DFT results

r²SCAN predicts that Ba₄B₈TeO₁₉ (Cc, #9) has a volume of 11.4 A^3/atom. r²SCAN gives HoCoGa (Pnma, #62) a ρλ along the worst axis of 38.4 ×10⁻¹⁶ Ω m². r²SCAN gives CaHF (calcium fluoride hydride) (F-43m, #216) a volume of 13.3 A^3/atom. r²SCAN+U predicts that K₂BaUI₈ (P2/m, #10) has a total magnetic moment per atom of 0.17 Bohr magnetons per atom. r²SCAN predicts that HgCd2O3 (Imm2) has a total solar absorptance of an opaque surface of 82 %, a luminous transmittance of a 10 nm thick film of 75 %, a spectral width of the indefinite-permittivity range of 0.00 eV and an absorptive part ε_2 of the interband dielectric function averaged from 800 to 2500 nm of 4.2. r²SCAN predicts that HfZr5Ti2 (Immm) has a spectral width of the indefinite-permittivity range of 0.00 eV and an absorptive part ε_2 of the interband dielectric function averaged from 800 to 2500 nm of 52. r²SCAN+rVV10 gives Cs₂LiAs (Cmcm, #63) a mean atoms-in-molecules (AIM) basin volume for Cs of 40.4 Å^3, a mean atoms-in-molecules (AIM) basin volume for Li of 4.8 Å^3 and a mean atoms-in-molecules (AIM) basin volume for As of 60.2 Å^3. HSE06 gives Cs₂TlMg₂F₇ (I4/mmm, #139) a calculated minimum direct band gap of 6.05 eV, a calculated band gap with SOC of 5.75 eV and a calculated minimum direct band gap with spin-orbit coupling of 5.75 eV. HSE06 predicts that ordered CuBr₁.₅Cl₀.₅ (C2/m, #12) has a largest sphere-integrated Cu moment magnitude of 0.61 Bohr magnetons, a largest sphere-integrated Br moment magnitude of 0.17 Bohr magnetons and a largest sphere-integrated Cl moment magnitude of 0.13 Bohr magnetons. r²SCAN predicts that YNi₂As₂ (I4/mmm, #139) has a real part ε_1 of the complex permittivity for 633 nm light of 0.10 and an imaginary permittivity ε″ at 633 nm of 15. r²SCAN gives TiNb₄C₄ (I4/m, #87) a G of 152 GPa, a Young modulus of 375 GPa, a Poisson coefficient of 0.23, a ρ_calc of 7.03 g/cc, a hydrostatic bulk modulus of 232 GPa and a Ranganathan–Ostoja-Starzewski anisotropy index of 0.13. r²SCAN gives Y₂Fe₃CoSi₄ (P-4m2, #115) a total magnetic moment per atom of 0.46 Bohr magnetons per atom.